carborundum [P63mc], sulfur occupying the carbon site at a fault with the (4,1) stacking sequence on the (0001) plane, 4H polytype, Zhdanov numbers counted towards the Si face, charge 0 / HSE06 on r2SCAN geometries (VASP) (remark: not checked against measurements; the charge may not stay on the guest; a lower structure may be missing) / stacking-fault segregation energy (site closest to the fault plane, bulk h-site reference, negative if favorable): -0.579 eV / E_seg (lowest-energy site near the SF vs. bulk h site, negative = bound): -0.592 eV
elemental ruthenium [P63/mmc], substitutional Nb solute on the Ru site at a coherent (10-12) twin boundary / RPBE on r2SCAN geometries (remark: not checked against measurements) / ΔE_seg (smaller-volume site in the fault plane, negative = segregation favored): 0.103 eV / segregation energy at the lowest-energy site near the fault (negative = bound): -0.550 eV
molybdenum [Im-3m], substitutional Ag solute on the Mo site at a coherent (112) twin boundary / PBEsol on r2SCAN geometries (remark: not checked against measurements) / ΔE_seg (site adjacent to the fault plane, nearest position, negative = segregation favored): -0.295 eV / segregation energy at the lowest-energy site near the fault (negative = bound): -0.387 eV
germanium [Fd-3m], palladium interstitial at a coherent twin boundary (CTB) lying on (111), charge 0 / HSE06 on r2SCAN geometries (VASP) (remark: not checked against measurements; the reference site may not be converged) / segregation energy at the lowest-energy site in the fault (negative = bound): -0.088 eV
gold [Fm-3m], Pt substituting for Au at the unstable stacking fault for 1/6[11-2] slip on (111) / RPBE on r2SCAN geometries (remark: not checked against measurements) / ΔE_seg (site adjacent to the fault plane, nearest position, negative = segregation favored): 0.054 eV / segregation energy at the lowest-energy site near the fault (negative = bound): 0.004 eV
gallium monoarsenide [F-43m], B substituting for Ga at the (110) antiphase boundary, after sliding sideways from the ideal structure, charge 0 / r2SCAN (VASP) (remark: not checked against measurements; the reference site may not be converged) / ΔE_seg (site adjacent to the fault plane, nearest position, negative = segregation favored): -0.260 eV
substitutional As at the Ta site 1.2 Å below the Si-terminated TaSi2(10-12) surface / BEEF-vdW on rescaled rev-vdW-DF2 geometries (remark: the same calculation in rev-vdW-DF2 missed its lab check on pure metals; metastable, as the impurity lies lower away from the site; reference state: metastable, as a structure with a displaced host atom lies lower) / solute segregation energy (zero at the corresponding site 4.2 Å deep, negative where this site is more stable): -1.81 eV
zinc monoselenide [F-43m], He in an interstitial site at the intrinsic (111) stacking fault, charge 0 / HSE06 on r2SCAN geometries (remark: not checked against measurements) / segregation energy at the lowest-energy site in the fault (negative = bound): -0.140 eV
elemental silicon [Fd-3m], substitutional Ti on the Si site at the (111) extrinsic stacking fault, charge 0 / r2SCAN (VASP) (remark: not checked against measurements) / ΔE_seg (site adjacent to the fault plane, nearest position, negative = segregation favored): -0.034 eV / segregation energy at the lowest-energy site near the fault (negative = bound): -0.040 eV / change in fault energy per 1% of sites, estimated for a dilute random solid solution: -0.8 mJ/m²
gallium mononitride [P63mc], substitutional Sn on the N site at the (11-20) prismatic stacking fault, with a shift of 1/2[1-101], charge -1 / HSE06 on r2SCAN geometries (remark: not checked against measurements) / ΔE_seg (site adjacent to the fault plane, nearest position, negative = segregation favored): -1.331 eV
GaP [F-43m], Bi on P's site at the intrinsic stacking fault on (111), charge 0 / r2SCAN (VASP) (remark: not checked against measurements) / ΔE_seg (site adjacent to the fault plane, nearest position, negative = segregation favored): -0.055 eV
wolfram [Im-3m], Au substituting for W at the unstable stacking fault for 1/2[1-11] slip on (110) / RPBE on r2SCAN geometries (remark: not checked against measurements; the reference site may not be converged) / ΔE_seg (site adjacent to the fault plane, nearest position, negative = segregation favored): -1.192 eV
aluminium arsenide [F-43m], H occupying an interstitial site at an APB on the (110) plane, after sliding sideways from the ideal structure, charge +1 / PBEsol on r2SCAN geometries (remark: not checked against measurements) / segregation energy at the lowest-energy site in the fault (negative = bound): -1.309 eV
elemental rhodium [Fm-3m], substitutional Re on the Rh site at the (111) intrinsic stacking fault / r2SCAN (remark: not checked against measurements) / ΔE_seg (site adjacent to the fault plane, nearest position, negative = segregation favored): -0.133 eV
aluminium [Fm-3m], substitutional S on the Al site at the (111) intrinsic stacking fault / r2SCAN (VASP) (remark: not checked against measurements; a lower structure may be missing) / ΔE_seg (site adjacent to the fault plane, nearest position, negative = segregation favored): -0.339 eV
N in place of one Ta atom 0.6 Å below the N-terminated ε-TaN(10-11) surface, N relaxes off the site / r2SCAN+rVV10 on rescaled rev-vdW-DF2 geometries (remark: the same calculation in rev-vdW-DF2 missed its lab check on pure metals; metastable, as the impurity lies over 1 eV lower away from the site; reference state: metastable, as a structure with a displaced host atom lies over 1 eV lower) / solute segregation energy (zero at the corresponding site 3.7 Å deep, negative where this site is more stable): -3.91 eV
Ru in place of one Si atom 3.1 Å below the Ni-terminated δ-Ni2Si(100) surface, axes b < a < c / r2SCAN+rVV10 on rescaled rev-vdW-DF2 geometries (remark: the same calculation in rev-vdW-DF2 missed its lab check on pure metals; a whole plane shifted sideways, so it may depend on the slab's size; reference state: metastable, as a structure with a displaced host atom lies lower) / solute segregation energy (zero at the corresponding site 3.5 Å deep, negative where this site is more stable): -0.13 eV
iridium [Fm-3m], W substituting for Ir at the unstable stacking fault for 1/6[11-2] slip on (111) / RPBE on r2SCAN geometries (remark: not checked against measurements) / ΔE_seg (site adjacent to the fault plane, nearest position, negative = segregation favored): 0.062 eV / segregation energy at the lowest-energy site near the fault (negative = bound): -0.159 eV
copper [Fm-3m], substitutional Rh solute on the Cu site at a coherent (111) twin boundary / RPBE on r2SCAN geometries (remark: not checked against measurements) / ΔE_seg (site adjacent to the fault plane, nearest position, negative = segregation favored): 0.016 eV / segregation energy at the lowest-energy site near the fault (negative = bound): -0.004 eV
titanium(III) nitride [Fm-3m], substitutional Cl on the N site at the coherent (111) twin boundary with the mirror plane on the cation layer / PBEsol on r2SCAN geometries (remark: not checked against measurements; the reference site may not be converged) / ΔE_seg (site adjacent to the fault plane, nearest position, negative = segregation favored): -0.128 eV
rhodium aluminide [Pm-3m], Ti substituting for Rh at the (110) antiphase boundary, with a shift of 1/2[1-11], after sliding sideways from the ideal structure / PBEsol on r2SCAN geometries (remark: not checked against measurements; the guest's magnetic state differs between sites) / ΔE_seg (site adjacent to the fault plane, nearest position, negative = segregation favored): -0.861 eV
substitutional Ga at a top-layer Si site of Co/Si-terminated CoSi(100) / r2SCAN+rVV10 on rescaled rev-vdW-DF2 geometries (remark: the same calculation in rev-vdW-DF2 missed its lab check on pure metals; the slab may have a lower magnetic state) / solute segregation energy (zero at the corresponding site 4.4 Å deep, negative where this site is more stable): -0.37 eV
InP [F-43m], Cd on In's site at the intrinsic stacking fault on (111), charge -1 / HSE06 on r2SCAN geometries (remark: not checked against measurements) / dopant segregation energy at the site closest to the fault plane, taken from the side of the polar fault with the lower dopant energy, negative values meaning segregation is favored: 0.019 eV / dopant segregation energy at the most favorable site near the fault, taken from the side of the polar fault with the lower dopant energy, negative values meaning segregation is favored: -0.001 eV
elemental tantalum [Im-3m], hydrogen interstitial at a coherent twin boundary (CTB) lying on (112), after sliding sideways from the ideal structure / r2SCAN (remark: not checked against measurements) / segregation energy at the lowest-energy site in the fault (negative = bound): 0.039 eV / segregation energy at the lowest-energy site near the fault (negative = bound): 0.038 eV
metallic silver [Fm-3m], substitutional In on the Ag site at the (111) intrinsic stacking fault / PBEsol on rescaled r2SCAN geometries (VASP) (remark: not checked against measurements) / ΔE_seg (site adjacent to the fault plane, nearest position, negative = segregation favored): -0.040 eV
Al substituting for one Ni atom at a depth of 1.4 Å in Al-terminated NiAl(100) / BEEF-vdW on rescaled rev-vdW-DF2 geometries (remark: the same calculation in rev-vdW-DF2 missed its lab check on pure metals) / solute segregation energy (zero at the corresponding site 4.3 Å deep, negative where this site is more stable): -0.10 eV
zinc monoxide [P63mc], substitutional P on the O site at the (11-20) prismatic stacking fault, with a shift of 1/2[1-101], charge -1 / r2SCAN (remark: not checked against measurements) / ΔE_seg (site adjacent to the fault plane, nearest position, negative = segregation favored): -0.255 eV
P in place of one Rh atom 0.8 Å below the Si-terminated MnP-type RhSi(011) surface, axes b < a < c, P relaxes off the site / rev-vdW-DF2 (remark: this method missed its lab check on pure metals; metastable, as the impurity lies lower away from the site; reference state: a whole plane shifted sideways, so it may depend on the slab's size) / solute segregation energy (zero at the corresponding site 3.3 Å deep, negative where this site is more stable): -0.99 eV
platinum [Fm-3m], substitutional Ge solute on the Pt site at a coherent (111) twin boundary / RPBE on r2SCAN geometries (remark: not checked against measurements) / ΔE_seg (site adjacent to the fault plane, nearest position, negative = segregation favored): -0.031 eV
single O_Al defect in the first atomic layer of IrAl(110) (Al/Ir termination), O relaxes off the site / RPBE on rescaled rev-vdW-DF2 geometries (remark: the same calculation in rev-vdW-DF2 missed its lab check on pure metals; reference state: a whole plane shifted sideways, so it may depend on the slab's size) / solute segregation energy (zero at the corresponding site 4.4 Å deep, negative where this site is more stable): -2.44 eV
titanium [P63/mmc], V substituting for Ti at the unstable stacking fault for 1/3[-12-10] slip on (10-10) / RPBE on r2SCAN geometries (remark: not checked against measurements; this method finds another magnetic state) / ΔE_seg (site adjacent to the fault plane, nearest position, negative = segregation favored): -0.102 eV
gallium(III) antimonide [F-43m], substitutional Bi on the Sb site at the (111) intrinsic stacking fault, charge 0 / r2SCAN (remark: not checked against measurements) / ΔE_seg (site adjacent to the fault plane, nearest position, negative = segregation favored): -0.005 eV / segregation energy at the lowest-energy site near the fault (negative = bound): -0.009 eV / change in fault energy per 1% of sites, estimated for a dilute random solid solution: 0.1 mJ/m²